Computed values

A substitutional C impurity at the O site adjacent to a substitutional Sn impurity at the Hf site in baddeleyite-type HfO2 (charge +1, spin 1/2, on the O site with 3 Hf at a mean 2.08 Å, about C1 symmetry, nucleus: Hf with 6 O at 2.04 to 2.17 Å and 1 C at 2.33 Å, 2.33 Å from the atom with the most spin) was studied in PBEsol on HSE06 geometries (remark: this charge is never the stable one; the isotropic part lacks core polarization), where its isotropic component of the ¹⁷⁷Hf hyperfine tensor equals 5.17 MHz and its ¹⁷⁷Hf anisotropic hyperfine parameter b (A∥ = a + 2b) equals 9.94 MHz.